PBEsol gives Fe on C's site in 4H-SiC (P63mc) (4H polytype, quasi-cubic (k) C site, charge +1, 1 unpaired electron, Fe relaxed off the site, like an interstitial beside a vacancy) (remark: from a small supercell, whose images affect the defect strongly) a distance from Fe to C (the nearest C among the neighbors of Fe and of its starting site) of 2.17 Å, a stretching force constant between Fe and C (the nearest C among the neighbors of Fe and of its starting site) of 4.4 eV/Å², a distance from Fe to C (the 2nd nearest C among the neighbors of Fe and of its starting site) of 2.21 Å, a stretching force constant between Fe and C (the 2nd nearest C among the neighbors of Fe and of its starting site) of 3.1 eV/Å², a distance from Fe to C (the 3rd nearest C among the neighbors of Fe and of its starting site) of 2.28 Å and a stretching force constant between Fe and C (the 3rd nearest C among the neighbors of Fe and of its starting site) of 2.5 eV/Å².